Computed values

Task: estimate the AM05 result for B2 AuZn [Pm$\bar{3}$m] (+2% equibiaxial strain in (001), other strain components zero).
Answer: density of states within about 0.2 eV of the Fermi level 0.237 states/eV per atom, mean Fermi velocity 14.80 10⁵ m/s, energy relative to the unstrained cell 10.61 meV/atom and mean in-plane stress, positive in tension 5.136 GPa

Task: estimate the GGA-PBEsol result for WHfCN [P4/mmm] (using the TiHfCN cell parameters).
Answer: density of states within about 0.2 eV of the Fermi level 0.484 states/eV per atom and mean Fermi velocity 6.549 10⁵ m/s

Q: What does TPSS give for the Au-Pb compound AuPb$_4$ [Ccce]?
A: The density of states within about 0.2 eV of the Fermi level is 0.517 states/eV per atom.

Q: What does GGA-PBE give for the Ba-Cd-La compound BaCd$_4$La [F$\bar{4}$3m]?
A: The density of states within about 0.2 eV of the Fermi level is 0.692 states/eV per atom.

Task: estimate the DFT-LDA result for L21 Ni$_2$MnSn.
Answer: density of states within about 0.2 eV of the Fermi level 0.683 states/eV per atom, mean Fermi velocity 4.217 10⁵ m/s, spin polarisation near the Fermi level -29.67 % and largest spin moment on one atom 3.262 μB

Task: estimate the GGA-PBEsol result for the Ag-In-Sn compound Ag$_6$InSn [Pmm2] (+1.5% equibiaxial strain in (100)).
Answer: density of states within about 0.2 eV of the Fermi level 0.307 states/eV per atom

Q: What does r²SCAN give for lithium gold antimonide (LiAuSb) [P4/nmm]?
A: The density of states within about 0.2 eV of the Fermi level is 0.473 states/eV per atom.

Task: estimate the DFT-LDA result for potassium copper vanadium nitride (KCuVN$_2$) [P$\bar{4}$m2] (-0.5% equibiaxial strain in (001)).
Answer: density of states within about 0.2 eV of the Fermi level 0.474 states/eV per atom